Within r²SCAN+U, orthorhombic W2MgO6 (Pbcn) is found to have a volume of 11.2 Å^3/atom.
Within r2SCAN, D019 ZrNi3 (P63/mmc) is found to have a formation enthalpy of -0.44 eV/atom.
rhombohedral In12P10S3 (R3) (light: lamp, lifetime: 1, gap: G0W0, bands: semilocal) was studied in AMSET (on r²SCAN's bands), where its μ_n in the cell equals 1062.1 cm²/Vs and its hole mobility μ_p in the solar cell equals 82.6 cm²/Vs.
ZrFeSn2 (Pmma) was studied in r2SCAN, where its formation enthalpy equals -0.30 eV/atom.
Within r2SCAN, Ac2Ge3 (I-42d) is found to have a net magnetic moment μ of 0.00 μ_B/atom.
monoclinic Ti3LaO6 (Cc) was studied in r²SCAN+U, where its bulk modulus equals 119 GPa.
Within r2SCAN, orthorhombic Ni2CoV3Si3(101) (Pnma) is found to have a γ_surf of 2.55 J m⁻².
Within HSEsol, orthorhombic VAgLi2O4 (Pmn21) is found to have a calculated smallest direct gap of 4.23 eV, a volumetric mass density of 4.23 g/cc and an energy above the convex hull of competing phases of 12 meV per atom.
Within r2SCAN, InTa3N6 (R3) is found to have a calculated smallest direct gap of 2.21 eV.
Within r²SCAN+rVV10, TiSnAs2 (P-3m1) (no spin) is found to have a volumetric mass density of 6.45 g/cc, a cohesive energy (E_coh) of 4.08 eV/atom and a DOS at E_F of 0.495 per eV per atom.
hexagonal SrZrB2O6 (P63/m) was studied in r2SCAN, where its volumetric mass density equals 3.99 g/cc, its energy above the convex hull of competing phases equals 6 meV per atom and its cohesive energy (E_coh) equals 6.83 eV/atom.
Within r²SCAN+rVV10, monoclinic Sc2Mn2Se5 (C2/m) is found to have a volumetric mass density of 5.00 g/cc, an energy above the convex hull of competing phases of 9 meV per atom and a cohesive energy (E_coh) of 4.71 eV/atom.